## rhombohedral HgBe₃I₆ (R3̄, No. 148)
r2SCAN+rVV10 results
volume: 32.4 Å³/atom

## orthorhombic Hf₅Ti₂N₈ (Cmcm, No. 63)
r²SCAN results
volume: 11.2 Å³/atom

## Hf2RhPdSnAs (R3m)
r²SCAN results
volume: 19.8 Å³/atom

## triclinic Na₄Li₃Ag₂Mg₃Te₈ (P1, No. 1)
r²SCAN results
volume: 28.4 Å³/atom

## LiZn8Zr9N18 (P3m1)
r²SCAN results
volume: 12.3 Å³/atom

## Ba24AuIn16P31 (P1)
HSEsol results
volume: 29.3 Å³/atom

## CsBe6Si9P15 (C2/m)
r2SCAN+rVV10 results
volume: 18.2 Å³/atom

## Sr3Al3TaSi2O14 (P321)
r²SCAN results
volume: 12.8 Å³/atom